Computed values

Compound; Symmetry; Method; Result
CaTi5O11; No. 62; r2SCAN shifted to the HSE06 gap; "refractive index along the a axis at 589 nm 2.23; index of refraction along b at a wavelength of 589 nm 2.25; refractive index for 589 nm light polarised parallel to the c-axis 2.26"
FrEuSb; No. 129; r2SCAN+rVV10 shifted to the HSE06 gap; "ordinary-ray index of refraction at a wavelength of 589 nm 2.37; refractive index for 589 nm light polarised parallel to the c-axis 2.50"
Cu2Co3O8; No. 2; r2SCAN+U shifted to the HSE06 gap; "refractive index n at 27° from [010] (λ = 589 nm) 2.87; RI at 589 nm (vibration direction 46° from a) 2.98; 589 nm refractive index for polarization 43° off the c-axis 3.08"
CoTi2O5; Cmcm; r2SCAN+U shifted to the HSE06 gap; "refractive index along the a axis at 589 nm 2.26; index of refraction along b at a wavelength of 589 nm 2.38; refractive index for 589 nm light polarised parallel to the c-axis 2.25"
Na2BaGeTe4; No. 121; r2SCAN+rVV10 shifted to the HSE06 gap; "ordinary-ray index of refraction at a wavelength of 589 nm 3.15; refractive index for 589 nm light polarised parallel to the c-axis 3.11"
RaGe6N8; Imm2; r2SCAN shifted to the HSE06 gap; "refractive index along the a axis at 589 nm 2.23; index of refraction along b at a wavelength of 589 nm 2.30; refractive index for 589 nm light polarised parallel to the c-axis 2.24"
Ca4BiNSe; No. 63; r2SCAN shifted to the HSE06 gap+SOC; "refractive index along the a axis at 589 nm 3.15; index of refraction along b at a wavelength of 589 nm 3.02; refractive index for 589 nm light polarised parallel to the c-axis 3.12"
C13H15N3O8; No. 2; r2SCAN+rVV10 shifted to the HSE06 gap; "589 nm refractive index for polarization 25° off the c-axis 1.50; RI at 589 nm (vibration direction 26° from a) 1.87; refractive index n at 43° from [010] (λ = 589 nm) 1.91"
MgBeH4; I41/amd; r2SCAN shifted to the HSE06 gap; "ordinary-ray index of refraction at a wavelength of 589 nm 1.88; refractive index for 589 nm light polarised parallel to the c-axis 1.95"
gallium monochloride; No. 12; r2SCAN+rVV10 shifted to the HSE06 gap; "index of refraction along b at a wavelength of 589 nm 2.98; refractive index approximately perpendicular to (001) at a wavelength of 589 nm 2.04; RI at 589 nm (vibration direction 9° from a) 2.15"
Gd2V2O7; No. 2; r2SCAN+U shifted to the HSE06 gap; "refractive index n at 49° from [010] (λ = 589 nm) 2.09; 589 nm refractive index for polarization 29° off the c-axis 2.11; RI at 589 nm (vibration direction 49° from a) 2.22"
TlCeTeS; No. 160; r2SCAN+rVV10 shifted to the HSE06 gap; "ordinary-ray index of refraction at a wavelength of 589 nm 2.63; refractive index for 589 nm light polarised parallel to the c-axis 2.64"
CuTaO3F; No. 2; r2SCAN shifted to the HSE06 gap; "RI at 589 nm (vibration direction 42° from a) 1.81; RI at 589 nm (vibration direction 48° from a) 1.94; 589 nm refractive index for polarization 6° off the c-axis 2.06"
K4La3ScS8; No. 166; r2SCAN+rVV10 shifted to the HSE06 gap; "ordinary-ray index of refraction at a wavelength of 589 nm 2.35; refractive index for 589 nm light polarised parallel to the c-axis 2.18"
LaPrCu2O2S2; No. 99; r2SCAN shifted to the HSE06 gap; "ordinary-ray index of refraction at a wavelength of 589 nm 2.67; refractive index for 589 nm light polarised parallel to the c-axis 2.52"
RbGdSeS; No. 160; r2SCAN+rVV10 shifted to the HSE06 gap; "ordinary-ray index of refraction at a wavelength of 589 nm 2.41; refractive index for 589 nm light polarised parallel to the c-axis 2.27"